formula  symmetry  functional  remark  E_form [eV/atom]
TaHf₂S₄TeSe  Cm, #8  DFT (LDA)  doubtful: it includes the strain energy of another functional's geometry  -1.17
SrIr₄In₆  I-42m, #121  PET-OMat-S (machine-learned potential)  -  -0.23
VMoNbS₆  Cm, #8  DFT (LDA)  doubtful: it includes the strain energy of another functional's geometry  -1.13
Pd₆NiSn  P4/mmm, #123  DFT (r2SCAN)  -  -0.20
Zr₂V₃Ir  P6₃/mmc, #194  MS-B86bl  doubtful: it includes the strain energy of another functional's geometry  -0.44
InAu₃Sn₃  R-3, #148  SevenNet-0 (machine-learned potential)  -  -0.15
CsZnCd₃PAs₂  Fmmm, #69  DFT (PBEsol)  -  -0.21
CaAg₂Zn₂  I4/mmm, #139  PET-MAD-S 1.6 (machine-learned potential)  -  -0.21